a free-standing (001) film of 6 cation layers cut from polar orthorhombic (Pca21) HfO2, polar axis c, 1×2 cell, with 1 × (OH⁻ added on the positive face and H⁺ added on the negative face) per 52 Å² cell | r2SCAN+rVV10 (remark: not checked against measurements) | (d_1,2 − d$_{bulk}$)/d$_{bulk}$ for cation planes numbered from the +P face: -1.7 % | (d_2,3 − d$_{bulk}$)/d$_{bulk}$ for cation planes numbered from the +P face: 1.9 % | (d_3,4 − d$_{bulk}$)/d$_{bulk}$ for cation planes numbered from the +P face: 0.5 % | (d_4,5 − d$_{bulk}$)/d$_{bulk}$ for cation planes numbered from the +P face: 3.0 % | (d_5,6 − d$_{bulk}$)/d$_{bulk}$ for cation planes numbered from the +P face: 0.5 %